Computed values

## amorphous InZnO_x (In/Zn = 5/1), O atom (bonded to 4 In; 3.09 Å from the defect) at an O vacancy (charge 0; the missing O was bonded to 1 In and 2 Zn; nearest metals Zn at 1.6 Å, Zn at 1.6 Å, In at 1.8 Å, In at 3.1 Å and In at 3.6 Å)
LAK on r²SCAN geometries results
remark: such values missed their lab check; a learned potential made the glass
¹⁷O quadrupole coupling constant (C_Q): 3.29 MHz

## amorphous InZnO_x (In/Zn = 1/2), O atom (bonded to 4 Zn; 2.93 Å from the defect) at an O vacancy holding two H (charge +2; as one H on metal and a hydroxyl; the missing O was bonded to 2 In and 2 Zn; nearest metals Zn at 1.9 Å, In at 2.4 Å, Zn at 2.7 Å, In at 2.7 Å and Zn at 3.1 Å)
HSE06 on r²SCAN geometries results
remark: such values missed their lab check; a learned potential made the glass
¹⁷O quadrupole coupling constant (C_Q): -3.71 MHz

## amorphous In-Ga-Zn oxide (In:Ga:Zn = 1:4:1), O atom (bonded to 2 Ga and 2 Zn; to 1 Ga and 2 Zn without the defect; 3.89 Å from the defect) at an O vacancy (charge +2; the missing O was bonded to 1 In, 1 Ga and 1 Zn; nearest metals Ga at 2.0 Å, Zn at 2.3 Å, In at 2.8 Å, Ga at 3.1 Å and Zn at 3.1 Å)
r2SCAN results
remark: such values missed their lab check; a learned potential made the glass; includes a lasting rearrangement of the glass
¹⁷O quadrupole coupling constant (C_Q): -3.32 MHz
quadrupolar asymmetry: 0.75

## amorphous InGaZnO_x (In/Ga/Zn molar ratio 1/1/2), O atom (bonded to 2 Ga and 1 Zn; 3.96 Å from the defect) at an O vacancy holding one H (charge -1; as H on metal; the missing O was bonded to 2 Ga and 1 Zn; nearest metals Ga at 1.5 Å, Ga at 1.7 Å, Zn at 2.1 Å, Zn at 3.2 Å and Zn at 3.4 Å)
LAK on r²SCAN geometries results
remark: such values missed their lab check; a learned potential made the glass; metals trap two of the electrons, and in HSE06 such forms are almost never as stable as charge +1
¹⁷O quadrupole coupling constant (C_Q): 5.39 MHz